1. clean Si(001)-2×1, strained by +3.0% in its plane, reaction SiH2Cl2(g) → SiHCl2* + H* (dissociative adsorption) at the two atoms of one dimer (bare Si and bare Si), 2.51 nm² cell: r2SCAN+rVV10 (remark: this method missed its lab check on barriers) activation energy from the adsorbed state 0.15 eV, energy of the transition state above the separated reactants -0.29 eV, reverse activation energy 2.16 eV, overall activation energy, largest rise from any state to a later one 0.15 eV